Computed values

crystal & symmetry & method & remark & result \\
\hline
SrH2PbO2Br2 & Cm & HSE06+BSE & - & ground-state direct-exciton binding energy 0.576 eV; E_opt (first bright exciton) 3.677 eV; n at 589 nm including e–h interaction 2.232 \\
MnFe2Pd & I4/mmm & MACE-MPA-0 (machine-learned potential) & not the ground state; doubtful: it relaxed to a cell whose proportions differ from the given one's by over 8% & E_f 0.04 eV atom⁻¹ \\
Hg₃Zn₃S₄Se₂ & P3m1 & DFT (PBEsol) & - & calculated lowest direct band-gap energy E_dir 0.218 eV \\
Zr₂Te₄SeS & Pm & HSE06+D3(BJ) & - & calculated bandgap 0.00 eV \\